DFT results

With r2SCAN meta-GGA, we obtain for the (0001) surface plane of palmierite-type tristrontium phosphate an E_vac − E_VBM of 4.6 eV. Calculations on the (102) surface plane of ordered GaSb0.25P0.75 (I-42m, no. 121) with r2SCAN+rVV10 yield an E_vac − E_VBM of 5.3 eV. Calculations on the (001) surface of BaGe2 (Pnma) with r2SCAN meta-GGA yield an E_vac − E_VBM of 3.2 eV. Calculations on the (11-1) surface plane of Ni1 O4 Te1 (P21/c, no. 14) with r2SCAN+U+rVV10 yield an E_vac − E_VBM of 7.6 eV. With r2SCAN+rVV10, we obtain for the (0001) surface plane of Ga2 Mg2 S4 Se1 (P-3m1, no. 164) an E_vac − E_VBM of 5.1 eV. With r2SCAN+U+rVV10, we obtain for the (001) surface plane of Hg1 Ni2 O4 (I41/amd, no. 141) an E_vac − E_VBM of 6.2 eV. With r2SCAN meta-GGA, we obtain for the (010) surface plane of Ag2 Ge1 Se4 Sr1 (I222, no. 23) an E_vac − E_VBM of 5.3 eV. With r2SCAN meta-GGA, we obtain for the (210) surface plane of cesium nitridotrioxoosmate(VIII) (Pnma, no. 62) an E_vac − E_VBM of 7.1 eV.